Simulation summary

[DFT-PBEsol] AgLiP2 (#9): density = 4.312 g/cm³, mean distance to the nearest neighbour = 2.343 Å, lattice constant a = 6.822 Å, lattice constant b = 8.881 Å, lattice constant c = 5.406 Å, β of the conventional cell = 123.8 °
[DFT (r2SCAN)] Ga2Zr6CN (#38), 2 + 2 superlattice: density = 6.766 g/cm³, mean distance to the nearest neighbour = 2.399 Å, lattice constant a = 17.89 Å, lattice constant b = 3.410 Å, lattice constant c = 11.47 Å, mean distance from N to its 6 nearest neighbours = 2.283 Å
[DFT-PBEsol] Co4Ag2AlSn (P4/mmm), 1 + 1 superlattice: density = 9.342 g/cm³, mean distance to the nearest neighbour = 2.560 Å, lattice constant a = 4.164 Å, lattice constant c = 6.123 Å, mean distance from Al to its 12 nearest neighbours = 2.672 Å, mean distance from Sn to its 12 nearest neighbours = 2.738 Å
[DFT (r2SCAN)] PdCd2Cu2Au2 (Pm), 2 + 2 superlattice: density = 11.75 g/cm³, mean distance to the nearest neighbour = 2.633 Å, lattice constant a = 7.858 Å, lattice constant b = 3.890 Å, lattice constant c = 7.880 Å, β of the conventional cell = 90.47 °